Computed values

We ran r2SCAN meta-GGA on CaIn2O4 [No. 227] and found that its rms displacement of O along one axis at 0 K is 5.5 pm, its rms displacement of O along one axis at 300 K is 8.1 pm, its rms displacement of Ca along one axis at 0 K is 4.6 pm, its rms displacement of Ca along one axis at 300 K is 8.1 pm, its rms displacement of In along one axis at 0 K is 3.3 pm and its rms displacement of In along one axis at 300 K is 7.1 pm. We ran r2SCAN meta-GGA on YAgTe2 [No. 113] and found that its rms displacement of Y along one axis at 0 K is 4.3 pm, its rms displacement of Y along one axis at 300 K is 10.9 pm, its rms displacement of Ag along one axis at 0 K is 5.3 pm, its rms displacement of Ag along one axis at 300 K is 16.1 pm, its rms displacement of Te along one axis at 0 K is 4.0 pm and its rms displacement of Te along one axis at 300 K is 11.1 pm. We ran r2SCAN meta-GGA on 1T-PtS2 and found that its rms displacement of S along one axis at 0 K is 4.6 pm, its rms displacement of S along one axis at 300 K is 8.8 pm, its rms displacement of Pt along one axis at 0 K is 2.9 pm and its rms displacement of Pt along one axis at 300 K is 7.9 pm. When InAl7N8 [No. 8] is calculated with r2SCAN meta-GGA, the rms displacement of N along one axis at 0 K is 4.8 pm, the rms displacement of N along one axis at 300 K is 5.9 pm, the rms displacement of Al along one axis at 0 K is 4.2 pm, the rms displacement of Al along one axis at 300 K is 5.6 pm, the rms displacement of In along one axis at 0 K is 3.2 pm and the rms displacement of In along one axis at 300 K is 5.8 pm. When Mg3ZnO4 [No. 123] is calculated with r2SCAN meta-GGA, the rms displacement of O along one axis at 0 K is 5.2 pm, the rms displacement of O along one axis at 300 K is 6.6 pm, the rms displacement of Mg along one axis at 0 K is 4.8 pm, the rms displacement of Mg along one axis at 300 K is 6.5 pm, the rms displacement of Zn along one axis at 0 K is 3.9 pm and the rms displacement of Zn along one axis at 300 K is 6.6 pm. When BeAs2 [No. 15] is calculated with r2SCAN meta-GGA, the rms displacement of Be along one axis at 0 K is 6.6 pm, the rms displacement of Be along one axis at 300 K is 9.0 pm, the rms displacement of As along one axis at 0 K is 3.9 pm and the rms displacement of As along one axis at 300 K is 7.7 pm. We ran r2SCAN meta-GGA on ZrSe3 [No. 11] and found that its rms displacement of Se along one axis at 0 K is 4.4 pm, its rms displacement of Se along one axis at 300 K is 10.3 pm, its rms displacement of Zr along one axis at 0 K is 3.7 pm and its rms displacement of Zr along one axis at 300 K is 8.4 pm. We ran r2SCAN meta-GGA on MgSiAsP [No. 9] and found that its rms displacement of Mg along one axis at 0 K is 6.0 pm, its rms displacement of Mg along one axis at 300 K is 11.1 pm, its rms displacement of Si along one axis at 0 K is 4.9 pm, its rms displacement of Si along one axis at 300 K is 8.6 pm, its rms displacement of P along one axis at 0 K is 5.0 pm and its rms displacement of P along one axis at 300 K is 9.0 pm. When Ga7AlP8 [No. 216] is calculated with r2SCAN meta-GGA, the rms displacement of Al along one axis at 0 K is 5.0 pm, the rms displacement of Al along one axis at 300 K is 8.1 pm, the rms displacement of P along one axis at 0 K is 4.6 pm, the rms displacement of P along one axis at 300 K is 7.6 pm, the rms displacement of Ga along one axis at 0 K is 4.2 pm and the rms displacement of Ga along one axis at 300 K is 8.2 pm. When B4C [Cm] is calculated with r2SCAN meta-GGA, the rms displacement of B along one axis at 0 K is 5.0 pm, the rms displacement of B along one axis at 300 K is 5.6 pm, the rms displacement of C along one axis at 0 K is 4.6 pm and the rms displacement of C along one axis at 300 K is 5.3 pm. We ran r2SCAN meta-GGA on Na3LaNd2Te6 [C2/m] and found that its rms displacement of Na along one axis at 0 K is 7.8 pm, its rms displacement of Na along one axis at 300 K is 16.0 pm, its rms displacement of Te along one axis at 0 K is 4.1 pm, its rms displacement of Te along one axis at 300 K is 11.0 pm, its rms displacement of La along one axis at 0 K is 3.9 pm and its rms displacement of La along one axis at 300 K is 10.9 pm. When SbB3O6 [No. 5] is calculated with r2SCAN meta-GGA, the rms displacement of B along one axis at 0 K is 5.3 pm, the rms displacement of B along one axis at 300 K is 8.7 pm, the rms displacement of O along one axis at 0 K is 5.9 pm, the rms displacement of O along one axis at 300 K is 10.5 pm, the rms displacement of Sb along one axis at 0 K is 3.6 pm and the rms displacement of Sb along one axis at 300 K is 8.6 pm. When monoclinic As2Se3 is calculated with r2SCAN meta-GGA, the rms displacement of As along one axis at 0 K is 4.7 pm, the rms displacement of As along one axis at 300 K is 12.9 pm, the rms displacement of Se along one axis at 0 K is 4.9 pm and the rms displacement of Se along one axis at 300 K is 13.6 pm. When BaTe2 [No. 140] is calculated with r2SCAN meta-GGA, the rms displacement of Te along one axis at 0 K is 4.4 pm, the rms displacement of Te along one axis at 300 K is 12.8 pm, the rms displacement of Ba along one axis at 0 K is 4.2 pm and the rms displacement of Ba along one axis at 300 K is 11.8 pm. We ran r2SCAN meta-GGA on gamma-Mg2GeO4 and found that its rms displacement of O along one axis at 0 K is 5.0 pm, its rms displacement of O along one axis at 300 K is 6.5 pm, its rms displacement of Mg along one axis at 0 K is 4.7 pm, its rms displacement of Mg along one axis at 300 K is 6.5 pm, its rms displacement of Ge along one axis at 0 K is 3.2 pm and its rms displacement of Ge along one axis at 300 K is 5.2 pm. We ran r2SCAN meta-GGA on Ag2AlBS4 [No. 82] and found that its rms displacement of Ag along one axis at 0 K is 5.3 pm and its rms displacement of Ag along one axis at 300 K is 15.3 pm. We ran r2SCAN meta-GGA on MgGa2SiN4 [No. 121] and found that its rms displacement of N along one axis at 0 K is 4.8 pm, its rms displacement of N along one axis at 300 K is 6.1 pm, its rms displacement of Mg along one axis at 0 K is 4.8 pm, its rms displacement of Mg along one axis at 300 K is 6.7 pm, its rms displacement of Si along one axis at 0 K is 3.8 pm and its rms displacement of Si along one axis at 300 K is 5.2 pm. We ran r2SCAN meta-GGA on Li2TaNbO6 [No. 146] and found that its rms displacement of Li along one axis at 0 K is 8.8 pm, its rms displacement of Li along one axis at 300 K is 11.7 pm, its rms displacement of O along one axis at 0 K is 5.5 pm, its rms displacement of O along one axis at 300 K is 7.7 pm, its rms displacement of Nb along one axis at 0 K is 3.2 pm and its rms displacement of Nb along one axis at 300 K is 5.8 pm. We ran r2SCAN meta-GGA on K2PdBr4 [P4/mmm] and found that its rms displacement of K along one axis at 0 K is 6.8 pm, its rms displacement of K along one axis at 300 K is 16.6 pm, its rms displacement of Br along one axis at 0 K is 5.4 pm, its rms displacement of Br along one axis at 300 K is 15.8 pm, its rms displacement of Pd along one axis at 0 K is 4.4 pm and its rms displacement of Pd along one axis at 300 K is 13.9 pm. We ran r2SCAN meta-GGA on InAl3P4 [P-43m] and found that its rms displacement of Al along one axis at 0 K is 5.1 pm, its rms displacement of Al along one axis at 300 K is 8.5 pm, its rms displacement of P along one axis at 0 K is 4.8 pm, its rms displacement of P along one axis at 300 K is 8.2 pm, its rms displacement of In along one axis at 0 K is 3.9 pm and its rms displacement of In along one axis at 300 K is 8.9 pm. When MgCdSe2 [No. 115] is calculated with r2SCAN meta-GGA, the rms displacement of Mg along one axis at 0 K is 6.1 pm, the rms displacement of Mg along one axis at 300 K is 12.6 pm, the rms displacement of Se along one axis at 0 K is 4.6 pm, the rms displacement of Se along one axis at 300 K is 11.7 pm, the rms displacement of Cd along one axis at 0 K is 4.7 pm and the rms displacement of Cd along one axis at 300 K is 13.5 pm. When calcite-type ScBO3 is calculated with r2SCAN meta-GGA, the rms displacement of B along one axis at 0 K is 5.1 pm, the rms displacement of B along one axis at 300 K is 6.7 pm, the rms displacement of O along one axis at 0 K is 5.4 pm, the rms displacement of O along one axis at 300 K is 7.5 pm, the rms displacement of Sc along one axis at 0 K is 4.1 pm and the rms displacement of Sc along one axis at 300 K is 6.5 pm. We ran r2SCAN meta-GGA on GaAl3N4 [Pmn21] and found that its rms displacement of N along one axis at 0 K is 4.8 pm, its rms displacement of N along one axis at 300 K is 5.8 pm, its rms displacement of Al along one axis at 0 K is 4.1 pm, its rms displacement of Al along one axis at 300 K is 5.5 pm, its rms displacement of Ga along one axis at 0 K is 3.4 pm and its rms displacement of Ga along one axis at 300 K is 5.5 pm. When YAP (YAlO3) is calculated with r2SCAN meta-GGA, the rms displacement of O along one axis at 0 K is 5.1 pm, the rms displacement of O along one axis at 300 K is 6.6 pm, the rms displacement of Al along one axis at 0 K is 4.1 pm, the rms displacement of Al along one axis at 300 K is 5.5 pm, the rms displacement of Y along one axis at 0 K is 3.4 pm and the rms displacement of Y along one axis at 300 K is 6.1 pm.